{"compound": "RuAuZn2", "space_group": "P4/mmm, #123", "system": "neutral Zn-site vacancy, 32-atom cell", "method": "r²SCAN+SOC", "density of states N(E) averaged over approximately E_F ± 0.4 eV [states/eV per atom]": 0.480}
{"compound": "LiScTiRuO6", "space_group": "P2_1, #4", "method": "N12", "density of states N(E) averaged over approximately E_F ± 0.4 eV [states/eV per atom]": 0.342, "spin polarization near the Fermi level [%]": -65.50, "maximum site-projected spin moment [μ_B]": 1.351}
{"compound": "Pd4Au3In2", "space_group": "C2/m, #12", "system": "neutral In-site vacancy, 36-atom cell", "method": "PBEsol", "remark": "doubtful", "density of states N(E) averaged over approximately E_F ± 0.4 eV [states/eV per atom]": 0.404}
{"compound": "Sr2Cu4Ga3Sn", "space_group": "P-4m2", "method": "PBEsol+SOC", "density of states N(E) averaged over approximately E_F ± 0.4 eV [states/eV per atom]": 0.450}
{"compound": "V4C2PS", "space_group": "P-6m2, #187", "method": "r²SCAN", "density of states N(E) averaged over approximately E_F ± 0.4 eV [states/eV per atom]": 0.579}
{"compound": "Ba2IrZn6", "space_group": "P-3m1", "method": "LDA+SOC", "density of states N(E) averaged over approximately E_F ± 0.4 eV [states/eV per atom]": 0.527}
{"compound": "Co8Ga", "space_group": "I4/mmm", "method": "LDA", "density of states N(E) averaged over approximately E_F ± 0.4 eV [states/eV per atom]": 1.171, "spin polarization near the Fermi level [%]": -37.75, "maximum site-projected spin moment [μ_B]": 1.416}
{"compound": "Ir2CoNiAl4", "space_group": "P4/mmm, #123", "system": "Au-for-Ni substitution, 1 in 4", "method": "HSE06", "density of states N(E) averaged over approximately E_F ± 0.4 eV [states/eV per atom]": 0.210, "spin polarization near the Fermi level [%]": 30.80, "total spin magnetic moment of the cell [μ_B]": 4.407, "maximum site-projected spin moment [μ_B]": 1.483}